HISS predicts that O vacancy with added H near the amorphous La₂O₃/amorphous SiO₂ interface (depth in a-La₂O₃ = 6.1 Å, relative to interface 1) (remark: one site in one model; a metastable level in HSE06; the passivant doesn't stay bonded at the defect; includes a wider rearrangement of the stack; its depth differs with its charge; the same calculation in HSE06 missed its lab check) has a +2/+1 trap level above the valence band edge of amorphous La₂O₃ of 2.96 eV.